| Crystal | Symmetry | Case | Theory | Remark | Result |
|---|---|---|---|---|---|
| KBiSTe | R3m, No. 160 | - | PBEsol | - | elastic constant C33 49.58 GPa; elastic constant C44 20.27 GPa; Poisson's ratio (Hill average) 0.263; longitudinal speed of sound in a polycrystal 3.264 km/s; transverse speed of sound in a polycrystal 1.852 km/s; elastic Debye temperature 195.2 K |
| tetragonal PbTiO3 | P4mm, No. 99 | applied [110]–[001] shear of +1.5% | HSE06 | - | calculated smallest direct gap 3.961 eV; energy relative to the unstrained cell 0.416 meV/atom; shear stress 0.651 GPa |
| Rh2Ni3 | I4/mmm | - | WC | - | magnetic moment 0.68 μB/atom |
| Ba2ZrPbO6 | I4/m, No. 87 | - | PBEsol | - | electron effective mass 0.37 m_e |
| delta-WC | - | (11-20) biaxial strain, ε = +3% | PBEsol | - | density of states within about 0.2 eV of the Fermi level 0.139 states/eV per atom; energy relative to the unstrained cell 50.58 meV/atom; mean in-plane stress, positive in tension 25.31 GPa |
| K2CdGeO4 | I-4, No. 82 | - | r2SCAN | - | static dielectric constant 12.2 |
| AgTaF6 | R-3m, No. 166 | - | r2SCAN | - | lowest optical phonon at the zone centre (negative if imaginary) -54.81 cm⁻¹; mean electronic relative permittivity 2.522; long-wavelength refractive index (mean over directions) 1.588; birefringence (extraordinary less ordinary index) 0.015 |
| MgAgBi | P4/nmm, No. 129 | - | r2SCAN | without LO-TO splitting | highest zone-center phonon 176 cm-1 |
| SnPbTi2O6 | I4mm, No. 107 | - | r2SCAN | - | volume 13.3 Å³/atom |
| Be2Pb2BiSb3 | C2, No. 5 | - | MACE-MPA-0 (machine-learned potential) | - | volume 30.1 Å³/atom |
| YLuV2Se8 | I-4 | +1.5% biaxial strain in the (001) plane | HSE06 | - | calculated smallest direct gap 0.884 eV |
| YNbN2 | P6_3/mmc, No. 194 | - | HSE06 | - | calculated smallest direct gap 0.738 eV |